First-principles data

formula & system & method & remark & result \\
\hline
clean iridium (111) surface & reaction HfCl4 → HfCl3* + Cl* at a full inhibitor layer of (dimethylamino)trimethylsilane (bound by SiMe3(NMe2) → SiC5H14N* + ½ H2; 1.9 per nm²), less one molecule per cell,, in-plane cell area 1.59 nm², pressure of the gas 10 Pa & transition-state theory on rev-vdW-DF2//r2SCAN+rVV10 & not checked against measurements; the product can fall back, so it assumes a further step that takes 1 s; with estimated vibrations & log₁₀ of the net reaction rate per surface site (s⁻¹) at 150 °C, side reactions ignored -2.9; log₁₀ of the net reaction rate per surface site (s⁻¹) at 250 °C, side reactions ignored -2.2; log₁₀ of the net reaction rate per surface site (s⁻¹) at 350 °C, side reactions ignored -1.7 \\
clean ruthenium (0001) surface & reaction TiBr4 → TiBr3* + Br* at a full inhibitor layer of aniline (bound by aniline → C6H6N* + ½ H2; 1.9 per nm²), less one molecule per cell,, in-plane cell area 1.57 nm², pressure of the gas 10 Pa & transition-state theory on optB88-vdW//r2SCAN+rVV10 & not checked against measurements; from a constrained structure, not a true saddle; other bonds change too; with estimated vibrations & log₁₀ of the net reaction rate per surface site (s⁻¹) at 250 °C, side reactions ignored 4.1; log₁₀ of the net reaction rate per surface site (s⁻¹) at 400 °C, side reactions ignored 4.0; log₁₀ of the net reaction rate per surface site (s⁻¹) at 550 °C, side reactions ignored 4.0 \\
bare W(110) & reaction Hf(NMe2)4 → Hf(NMe2)3* + NMe2* (Hf(NMe2)4 = tetrakis(dimethylamido)hafnium) at a full inhibitor layer of 1-hexene (bound by BuCHCH2 → C6H11* + ½ H2; 3.4 per nm²), 1.48 nm² cell, gas at 10 Pa & transition-state theory on rev-vdW-DF2//r2SCAN+rVV10 & not checked against measurements; from a constrained structure, not a true saddle; the final products' energy is unknown; with estimated vibrations & log₁₀ of the net reaction rate per surface site (s⁻¹) at 150 °C, side reactions ignored -44.5; log₁₀ of the net reaction rate per surface site (s⁻¹) at 250 °C, side reactions ignored -37.3; log₁₀ of the net reaction rate per surface site (s⁻¹) at 350 °C, side reactions ignored -32.5 \\
amorphous HfO2 with 6.7 OH per nm² & reaction [C6H6N]* + HfCp(OMe)3 → OMe* + [C6H6N]Hf(C5H5)(OMe)2 (HfCp(OMe)3 = (cyclopentadienyl)trimethoxohafnium) at a full inhibitor layer of aniline (bound by aniline + OH* → C6H6N* + H2O; 4.2 per nm²), 1.19 nm² cell, gas at 10 Pa & transition-state theory on ωB97M-V//r2SCAN+rVV10 & not checked against measurements; one patch of a glass that a learned potential made; with estimated vibrations & log₁₀ of the net reaction rate per surface site (s⁻¹) at 150 °C, side reactions ignored -14.6; log₁₀ of the net reaction rate per surface site (s⁻¹) at 250 °C, side reactions ignored -13.1; log₁₀ of the net reaction rate per surface site (s⁻¹) at 350 °C, side reactions ignored -12.1 \\